Computed values

Q: What does DFT-r2SCAN give for orthorhombic MnCu₃Au₄ [Pmma, orthorhombic]?
A: The mean Bader charge (Mn) is 1.03 e, the mean Bader charge (Cu) is 0.32 e and the mean Bader charge (Au) is -0.50 e.

Task: estimate the DFT-r2SCAN result for Ca2Pd6Sb [C2/m].
Answer: nearest neighbours (Pd–Sb) 2.57 Å and nearest neighbours (Ca–Pd) 3.00 Å

Q: What does DFT-r2SCAN give for rhombohedral Ba₃Pt₈In [R3m, rhombohedral]?
A: The field gradient Vzz (In) is -1.07 ×10²¹ V/m², the field gradient's asymmetry (In) is 0.00, the quadrupole coupling size (In) is 19.9 MHz and the highest NQR line (In) is 3.32 MHz.

Task: estimate the DFT-r2SCAN result for monoclinic KGeNbO₅ [C2/c, monoclinic].
Answer: field gradient Vzz (K) 3.13 ×10²¹ V/m², field gradient's asymmetry (K) 0.34, quadrupole coupling size (K) 4.56 MHz, highest NQR line (K) 2.32 MHz, field gradient Vzz (Ge) -1.80 ×10²¹ V/m² and field gradient's asymmetry (Ge) 0.76

Q: What does DFT-r2SCAN give for orthorhombic KLiBaH₄ [Cmcm, orthorhombic]?
A: The electron density of states mass is 1.6 m_e, the effective density of conduction states at 300 K is 5e+19 per cm³, the distance to the next conduction band is 0.00 eV, the hole mass is 1.2 m_e, the hole density of states mass is 2.2 m_e and the effective density of valence states at 300 K is 8.1e+19 per cm³.

Q: What does DFT-r2SCAN give for tetragonal MoNi₁₂In₃ [P4/mmm, tetragonal]?
A: The electrons per atom (filled shells, Mo 4d) is 5.3, the band centre from the Fermi level (filled shells, Mo 4d) is -3.82 eV, the electrons per atom (filled shells, Ni 3d) is 8.9, the band centre from the Fermi level (filled shells, Ni 3d) is -1.92 eV, the electrons per atom (filled shells, In 5s) is 1.3 and the band centre from the Fermi level (filled shells, In 5s) is -6.77 eV.

Q: What does DFT-r2SCAN give for rhombohedral HgGa₄As₄S [R3m, rhombohedral]?
A: The distance to the next valence band is 0.00 eV.

Task: estimate the DFT-r2SCAN result for tetragonal CaHfO₃ [P4mm, tetragonal].
Answer: mean Bader basin volume (Ca) 13.5 Å³, mean Bader basin volume (Hf) 9.9 Å³ and mean Bader basin volume (O) 15.3 Å³

Task: estimate the DFT-r2SCAN result for orthorhombic Y₅Pt₂In₄ [Pbam, orthorhombic].
Answer: nearest neighbours (Y–Pt) 2.83 Å, nearest neighbours (Pt–In) 2.93 Å and nearest neighbours (Y–In) 3.21 Å

Task: estimate the DFT-r2SCAN result for Y3AuAl3 [C2/m].
Answer: resistivity times mean free path along worst axis 42.9 ×10⁻¹⁶ Ω m² and spin polarisation of current 5 %

Q: What does r²SCAN + SOC give for tetragonal CaSF [I4/mmm, tetragonal]?
A: The r2SCAN gap with the coupling is 2.25 eV.

Q: What does r²SCAN+rVV10 give for monoclinic La₄GaTe₃ [P2/c, monoclinic]?
A: The elastic constant (C46) is 20.4 GPa.

Q: What does DFT-r2SCAN give for Ba3ZrTi2O9 [P-3m1]?
A: The quadrupole coupling size (Ti) is 0.605 MHz and the highest NQR line (Ti) is 0.130 MHz.

Q: What does DFT-r2SCAN give for HoFe2Si2 [I4/mmm]?
A: The absorption of a small sphere in water (400 to 700 nm) is 17 μm²/μm³ and the absorption of a small sphere in water (700 to 1350 nm) is 6.7 μm²/μm³.

Task: estimate the r²SCAN+rVV10 result for monoclinic Fr₂PuTe₃ [C2/m, monoclinic].
Answer: sizes of spin moments (with spin-orbit coupling, Pu) 4.40 μB and sizes of spin moments (with spin-orbit coupling, Te) 0.14 μB

Task: estimate the DFT-r2SCAN result for orthorhombic YIrZn [Pnma, orthorhombic].
Answer: nearest neighbours (Ir–Zn) 2.60 Å and nearest neighbours (Y–Ir) 2.91 Å

Q: What does r²SCAN+rVV10 give for monoclinic Sn₂TaSe₆ [C2/m, monoclinic]?
A: The elastic constant (C11) is 45.1 GPa, the elastic constant (C12) is 17.2 GPa, the elastic constant (C13) is 33.4 GPa, the elastic constant (C22) is 113 GPa, the elastic constant (C23) is 15.2 GPa and the elastic constant (C33) is 58.2 GPa.

Q: What does DFT-HSE06 give for monoclinic Zr₂Fe₂Ge₂C [C2/m, monoclinic]?
A: The calculated band gap is 0.00 eV.

Q: What does r²SCAN+rVV10 give for Rb2K3NaI6 [C2/m]?
A: The volume is 43.2 Å³/atom.

Q: What does DFT-r2SCAN give for orthorhombic ZrRhPd [Cmmm, orthorhombic]?
A: The plasma frequency is 3.83 eV, the rms Fermi velocity is 5.98 ×10⁵ m/s, the resistivity times mean free path is 21.1 ×10⁻¹⁶ Ω m², the lowest plasma frequency is 3.34 eV, the highest plasma frequency is 4.07 eV and the resistivity times mean free path along best axis is 18.3 ×10⁻¹⁶ Ω m².

Task: estimate the DFT-r2SCAN result for monoclinic LaZrOSe₂ [C2/m, monoclinic].
Answer: nearest neighbours (Zr–O) 2.09 Å, nearest neighbours (La–O) 2.46 Å and nearest neighbours (Zr–Se) 2.68 Å

Q: What does DFT-r2SCAN give for triclinic NiPd₈Au₂ [P1̄, triclinic]?
A: The magnetic moment is 0.29 μB/atom.

Q: What does DFT-r2SCAN give for tetragonal Ti₃Mo₂Au [P4/mmm, tetragonal]?
A: The states at the Fermi level is 0.92 per eV per atom.

Task: estimate the DFT-r2SCAN result for tetragonal BaMg₂Ir₂ [I4/mmm, tetragonal].
Answer: mean Bader charge (Ba) 1.22 e, mean Bader charge (Mg) 1.50 e and mean Bader charge (Ir) -2.11 e